DFT results

r²SCAN on r²SCAN+rVV10 geometries run on vacuum-separated ZrO2 (111) slab containing 5 cation planes and constructed from the nonpolar orthorhombic structure (space group Pbcn), indexing cell 5.0 Å × 5.6 Å × 5.2 Å, O-to-NH substitution density of 2 per 48 Å² per side (remark: not checked against measurements; the Pbcn crystal isn't quite a minimum; it may have no barrier to the lower form; only metastable) finished: surface energy (mean of both faces, relative to the crystal and free NH3 and H2O at 0 K) = 2.17 J/m², energy relative to the bulk monoclinic (P21/c) phase and free NH3 and H2O at 0 K = 779.1 meV per cation, energy change from the bare film (per O replaced by NH, taking up NH3 and giving off H2O, negative if favorable) = 1.276 eV
LDA on r²SCAN+rVV10 geometries run on slab model of the monoclinic HfO2 (-101) surface (P21/c, free-standing, 8 cation layers), after adsorption of 1 NH3 per 35 Å² on each of the two surfaces (remark: not checked against measurements) finished: surface energy (mean of both faces, relative to the crystal and free NH3 at 0 K) = 1.01 J/m², energy relative to the bulk monoclinic (P21/c) phase and free NH3 at 0 K = 272.4 meV per cation, energy change from the bare film (per NH3 taken up, negative if favorable) = -1.531 eV